## trigonal C6H15NO4 (space group P-3)
r²SCAN+rVV10 results
B0: 18 GPa

## trigonal Ta10Ge6C (space group P-31m)
DFT-r2SCAN results
σ_abs/V for a small spherical nanoparticle in water at λ = 400–700 nm: 13 μm²/μm³
σ_abs/V for a small spherical nanoparticle in water at λ = 700–1350 nm: 4.6 μm²/μm³

## tetragonal Tc2ScU (space group P4/mmm)
DFT-r2SCAN results
modulus of the technetium nuclear quadrupole coupling e²Qq/h: 6.33 MHz
position of the highest-frequency peak in the technetium NQR spectrum: 1.05 MHz

## rhombohedral AgNa6F12 (space group R-3)
DFT-r2SCAN results
Drude plasma frequency: 0.24 eV
rms band velocity at the Fermi level: 0.58 ×10⁵ m/s
interconnect figure of merit ρλ: 549 ×10⁻¹⁶ Ω m²
lowest plasma frequency ωp: 0.23 eV
ħω_p (max): 0.24 eV
best-axis ρλ: 534 ×10⁻¹⁶ Ω m²

## hexagonal Ga4Pt6Y (space group P-6m2)
DFT-r2SCAN results
real part of the dielectric function at 633 nm: 0.23
imaginary relative permittivity (2nk) at 633 nm: 22

## monoclinic ZnCu4Pd (space group C2/m)
DFT-r2SCAN results
modulus of the zinc nuclear quadrupole coupling e²Qq/h: 6.96 MHz
position of the highest-frequency peak in the zinc NQR spectrum: 2.02 MHz

## tetragonal CrAlSbO6 (space group P42nm)
r²SCAN+U shifted to the HSE06 gap results
ordinary refractive index at 589 nm: 2.49
index of refraction for c-polarized light (589 nm): 2.59

## Ca2Pd3As2 (space group C2/m)
DFT-r2SCAN results
modulus of the arsenic nuclear quadrupole coupling e²Qq/h: 78.3 MHz
position of the highest-frequency peak in the arsenic NQR spectrum: 40.1 MHz